Computed values

Task: estimate the DFT-r2SCAN result for a magnesium dopant on a silicon site in 4H-SiC (P6_3mc, hexagonal) (4H host, defect with charge +1 and trigonal C3v symmetry).
Answer: average Mg–C bond length over 4 bonds to the defect Mg 2.117 Å and total spin magnetic moment 3 μB